Computed values

- La2GaSn [Amm2]: SevenNet-l3i5 (machine-learned potential) polycrystalline shear modulus in the Voigt-Reuss-Hill approximation 15.19 GPa, Hill-averaged Young's modulus 41.09 GPa, Poisson's ratio (Hill) 0.353, isotropic aggregate VP 3.241 km s⁻¹, aggregate shear-wave velocity VS 1.547 km s⁻¹, θD from the mean sound velocity 165.8 K
- Cd2HgZn3Se6 [P3m1]: Stillinger-Weber (force field) polycrystalline shear modulus in the Voigt-Reuss-Hill approximation 27.23 GPa, Hill-averaged Young's modulus 70.92 GPa, second-order elastic constant C11 108.1 GPa, second-order elastic constant C12 44.69 GPa, second-order elastic constant C13 36.01 GPa, second-order elastic constant C33 91.82 GPa
- ordered SrRhGe0.5Si0.5 [P4mm]: PET-OMat-S (machine-learned potential) polycrystalline shear modulus in the Voigt-Reuss-Hill approximation 37.12 GPa, Hill-averaged Young's modulus 90.60 GPa, second-order elastic constant C11 120.1 GPa, second-order elastic constant C12 37.09 GPa, second-order elastic constant C13 31.93 GPa, second-order elastic constant C33 65.96 GPa
- GaAl2P3 [Imm2]: PBEsol polycrystalline shear modulus in the Voigt-Reuss-Hill approximation 48.02 GPa, Hill-averaged Young's modulus 121.5 GPa, Poisson's ratio (Hill) 0.265, theoretical Vickers hardness (Hv, empirical model) 7.251 GPa, isotropic aggregate VP 7.144 km s⁻¹
- ordered PtI1.25Br0.75 [P1]: PET-OMat-S (machine-learned potential) polycrystalline shear modulus in the Voigt-Reuss-Hill approximation 2.74 GPa, Hill-averaged Young's modulus 6.49 GPa, maximum zone-centre vibrational frequency of the computational cell 222.4 cm-1, mixing enthalpy with respect to P21/c PtI2 and P21/c PtBr2 2.040 meV/atom, Poisson's ratio (Hill) 0.187, isotropic aggregate VP 1.083 km s⁻¹
- Na2NiZnO4 [P2/m]: HISS polycrystalline shear modulus in the Voigt-Reuss-Hill approximation 76.73 GPa, Hill-averaged Young's modulus 194.1 GPa, Poisson's ratio (Hill) 0.265, isotropic aggregate VP 6.984 km s⁻¹, aggregate shear-wave velocity VS 3.949 km s⁻¹, θD from the mean sound velocity 609.5 K
- Hf3TaC4 [Pmmm]: PET-OMAD-S (machine-learned potential) polycrystalline shear modulus in the Voigt-Reuss-Hill approximation 172.8 GPa, Hill-averaged Young's modulus 421.9 GPa, Poisson's ratio (Hill) 0.221, isotropic aggregate VP 6.003 km s⁻¹, aggregate shear-wave velocity VS 3.592 km s⁻¹, θD from the mean sound velocity 519.0 K
- ordered Cd0.25Hg0.75Se0.75Te0.25 [R3m]: PET-MAD-S 1.6 (machine-learned potential) polycrystalline shear modulus in the Voigt-Reuss-Hill approximation 11.49 GPa, Hill-averaged Young's modulus 31.72 GPa, second-order elastic constant C11 62.37 GPa, second-order elastic constant C12 31.80 GPa, second-order elastic constant C13 36.12 GPa, second-order elastic constant C33 63.45 GPa